| Formula | Symmetry | Functional | Remark | Energy relative to the composition-weighted average of Ni3Fe and Pd3Fe in their Pm-3m forms [meV/atom] |
|---|---|---|---|---|
| FeNiPd2 | No. 123 | hybrid DFT (HSE06) | doubtful: it includes the strain energy of another functional's geometry | 9.959 |